Computed values

PBEsol ΔSCF on r2SCAN+rVV10 geometries predicts that a surface Rh atom (bonded to H and 9 Rh, and to 2 B of the adsorbate; 0.1 Å above the adsorbate-free surface's top heavy atom) beside reacted B2H6 (split into B2H5 (on Rh) and H (on Rh)) on Rh(111) (clean surface) (at a coverage of 1.01/nm²) (remark: its lab check passed, but had no case like this; other products may be lower) has an EB(Rh 3d5/2) (EF = 0, calibrated to one experimental line) of 307.30 eV and a Rh 3d5/2 binding energy shift relative to the substrate peak of 0.08 eV.